Simulation summary

## SiCl4 adsorbed on GaN(0001), with NH2 on three in four of the top Ga atoms and NH3 on the rest, coverage 0.95 per nm², reacted: split into SiNH2Cl3 (with NH2 from the surface, unbound) and Cl (on Ga), 1 Si-Cl bond opened
r2SCAN+rVV10 results
remark: not checked against measurements; the slab has an unscreened polarization field; other products may be lower
E_ads for reactive adsorption from the gas phase (negative if exothermic): -1.59 eV

## β-Ga2O3 (space group C2/m), C on O's site next to a vacancy of O, charge +1, spin 1/2, on the O site with 3 Ga at a mean 1.91 Å and the O site with 4 Ga at a mean 2.01 Å, about Cs symmetry, nucleus: O with 3 Ga at 1.82 to 1.96 Å, 2.82 Å from the atom with the most spin, mean of 2 alike
r2SCAN on HSE06 geometries results
remark: this charge is never the stable one
¹⁷O quadrupole coupling constant: 6.42 MHz
atomic spin population (Voronoi partitioning): 0.026 electrons

## SiN(C(CH3)(NCH3))(CH3)* on CoSi(100) (Co/Si termination)
rev-vdW-DF2 results
r(C–C) within the adsorbate: 1.51 angstrom
intramolecular N–Si bond length of the adsorbed species: 1.85 angstrom

## the reaction Ru(EtCp)(dmpd)* + O* → Ru(cyclo[C(CHCH3)CHCHCHCH])(dmpd)* + OH* on Ru(10-11), dmpd: 2,4-dimethylpentadienyl
rev-vdW-DF2 results
remark: this method puts whole depositions too far uphill; close to its periodic image, so may depend on the cell's size
reaction energy with each species adsorbed separately: -2.46 eV

## the gas-phase dissociation Rh(hfac)⁻ → Rh + hfac⁻, hfac: hexafluoroacetylacetonato
ωB97M-V//ωB97X-D3(BJ) results
remark: not checked against measurements; spin-contaminated; a ground state's spin is unsure; an atom's spin-orbit lowering may be too small
dissociation energy at 0 K: 1.39 eV

## gaseous TiH2F2, name: difluorodihydridotitanium
ωB97M-V//ωB97X-D3(BJ) results
remark: not checked against measurements
first vertical ionization energy: 12.08 eV
adiabatic ionization potential with rearrangement of the cation: 8.06 eV
vertical EA: 1.37 eV
adiabatic electron affinity (EA_a): 1.83 eV
vertical detachment energy of the anion: 2.20 eV

## m-HfO2, (N_i–N_i) defect complex, charge 0, atom: Hf with 7 O at 2.09 to 2.26 Å and 2 N at 2.26 to 2.72 Å, 2.3 Å from the defect
PBEsol ΔSCF on r2SCAN geometries results
remark: such values missed their lab check, which had only other elements; the frozen core may make Hf's shifts 10 to 20% too large
ΔEB(Hf 4f) relative to the perfect crystal: 0.28 eV

## gas-phase reaction IrCp(CO)(PH3) → IrCp(PH3) + CO
PBE0-D3(BJ) results
r(Ir-C), leaving ligand, reactant geometry: 1.823 angstrom
total Mayer-Wiberg bond order to the leaving ligand: 1.24
relaxed force constant of the dissociating bond: 477 N/m
Σq_Bader over the atoms of the leaving ligand, reactant state: -0.27 e
electronic dissociation energy to unrelaxed fragments: 343 kJ mol⁻¹

## α-GeSe, In_Ge
r2SCAN+rVV10 results
shortest In–Se bond length, q = 0: 2.73 angstrom
distance of the In atom from the lattice site, charge 0: 0.32 angstrom
shortest In–Se bond length, q = -1: 2.83 angstrom
distance of the In atom from the lattice site, charge -1: 0.40 angstrom

## formation of the MoOCl(NH2)⁺/O⁻ ion pair in electron collisions with free MoO2Cl(NH2) molecules
B2GP-PLYP-D3(BJ)//ωB97X-D3(BJ) results
remark: not checked against measurements
thermochemical onset at 0 K: 13.29 eV

## N on O's site in amorphous In-Ga-Zn oxide (In:Ga:Zn = 1:4:1), at an O site originally bonded to Ga at 1.82 Å, Ga at 2.03 Å, Ga at 2.18 Å, In at 2.34 Å
r²SCAN results
remark: a learned potential made the glass; not checked against measurements, and a related check on crystals missed; one site in one model
ΔE for filling V_O with ½N2 (q = 0 → -1, EF = E_CBM, negative if favorable): -0.64 eV
ΔE for filling V_O with ½N2 (q = +2 → -1, EF = E_CBM, negative if favorable): -0.83 eV

## TiAl3 (space group I4/mmm, tetragonal), Ti_Al–V_Al defect complex, tetragonal D0_22-ordered, space group I4/mmm (No. 139)
PBEsol results
remark: the same calculation in r2SCAN missed its lab check on diffusion in compounds; its lowest form is Ti vacancy plus 2 × Ti on Al's site
effective defect formation energy in the stoichiometric compound at 300 °C: 3.21 eV

## Mo (space group Im-3m, cubic), Sn_Mo at the 1/2⟨111⟩ edge dislocation, 1/2⟨111⟩(110) slip system, dislocation line along ⟨112⟩, one defect every 7.7 Å along the dislocation
PBEsol results
remark: the same calculation in r2SCAN missed its lab check in other metals
Eb to the dislocation, positive if attractive: 1.10 eV

## the reaction 3 Ir(acac)(CO)2(g) + 5 SiH3CH3(g) → Ir3Si5(s) + 3 CH3C(O)CHCCH2(g) + C2H4(g) + 9 CO(g) + 29/2 H2(g), acac: acetylacetonate
CCSD(T) with measured sublimation enthalpies and rev-vdW-DF2's formation energy of the solid results
heat of reaction at 298 K (ΔH): 8.72 eV

## polar orthorhombic (Pca21) ZrO2 with C on 3.12% of the cation sites, stress-free, one quasi-random Zr31CO64 cell, single domain, axis 1 the long one and 3 along the polarization as counted from fluorite
PBEsol results
remark: not checked against measurements
piezoelectric coefficient d33: -1.6 pm/V
piezoelectric coefficient d31: -2.3 pm/V
piezoelectric coefficient d32: -2.9 pm/V
piezoelectric coefficient d15: -3.0 pm/V
piezoelectric coefficient d24: 8.6 pm/V
piezoelectric strain coefficient d33,f of a laterally clamped film, along c: -3.30 pm/V

## F/Si(100)-(2×1) (two F per dimer, one on each atom), recoil ejection of SiF from the surface, SiF group with 3 Si–Si bonds to the solid and its Si at 1.51 Å below the outermost atom, launched as a whole along the outward normal, 1.18 nm² surface cell, T = 0 K
r²SCAN results
remark: this method missed its lab check on differences between elements' cohesive energies
frozen-geometry removal energy E_rem of neutral SiF: 6.23 eV

## an extra Li atom in amorphous Zn2SiO4, charge +1, mean over cells
RPA on r2SCAN's orbitals results
remark: not checked against measurements; a learned potential made the glass; a lower path may be missing; from 1 of 2 cells
correction to the r2SCAN barrier for migrating 10 Å from the lowest-energy site: 0.04 eV

## 1T-IrTe2, r2SCAN lattice parameters and atomic positions
PBEsol results
remark: without dispersion, so weakly bound layers or chains may lie too far apart
ρ₀λ product along a (constant mean free path approximation): 11.5 ×10⁻¹⁶ Ω m²
ρ₀λ product along c (constant mean free path approximation): 22.7 ×10⁻¹⁶ Ω m²
ρλ product (constant mean free path, from the direction-averaged conductivity): 13.8 ×10⁻¹⁶ Ω m²

## gaseous Hf(C8H13O3)4 (C8H13O3 has SMILES CC([O-])=CC(=O)OC(C)(C)C), from the crystal with space group I41/a, 2 formula units per primitive cell, hypothetical packing copied from the Zr analogue
rev-vdW-DF2 results
dipole moment μ: 0.00 D
lowest harmonic frequency: 5 1/cm
mean r(Hf–O): 2.178 angstrom

## the gas-phase dissociative ionization e⁻ + ScH(vinyl)2 → ScH(vinyl) + C2H3⁺ + 2 e⁻
PBE0-D3(BJ)//ωB97X-D3(BJ) results
remark: not checked against measurements
thermochemical onset at 0 K: 12.16 eV

## N_O in amorphous In-Ga-Zn-O (In:Ga:Zn = 1:1:2), charge +1, as N bonded to an O, with O bonded to Zn at 2.22 Å, In at 2.23 Å, In at 2.35 Å, and N bonded to Ga at 1.85 Å, Ga at 1.94 Å, Zn at 1.97 Å
r²SCAN results
remark: a learned potential made the glass
R_O-N: 1.524 angstrom
highest harmonic vibrational frequency of the defect atoms (host fixed): 836 1/cm
q_Bader of that O: -0.88 e
q_Bader of that N: -0.96 e

## Mo3Al8 (space group C2/m, monoclinic)
r²SCAN results
remark: not checked against measurements; it has a gap in HSE06, so may be no metal
ballistic conductance per unit area across the (001) plane: 0.0176 ×10¹⁵ S/m²
ballistic conductance per unit area across the (100) plane: 0.0192 ×10¹⁵ S/m²
ballistic conductance per unit area across the (010) plane: 0.0131 ×10¹⁵ S/m²
ballistic conductance per unit area across the (110) plane: 0.0140 ×10¹⁵ S/m²
ballistic conductance per unit area across the (101) plane: 0.0190 ×10¹⁵ S/m²
ballistic conductance per unit area across the (011) plane: 0.0138 ×10¹⁵ S/m²

## aqueous species ZrCl5(H2O)⁻, octahedral, spin multiplicity 1
B3LYP-D4/C-PCM with no outer waters results
maximum harmonic vibrational wavenumber: 3809 1/cm

## clean Ir(111), W atom (in F4W; bonded to 4 F, and to Ir of the surface) of the adsorbed product of the step WF5* → WF4* + F* (earlier: WF6 dissociates at its bond to F), surface coverage 0.98 nm⁻²
r2SCAN+rVV10 results
remark: the product may have lower forms
shortest W–F bond length: 1.84 angstrom
largest bond length d(W–F): 1.86 angstrom
r(W_ads–Ir_surf): 2.32 angstrom
z coordinate relative to the highest non-hydrogen atom of the slab without adsorbate: 2.6 angstrom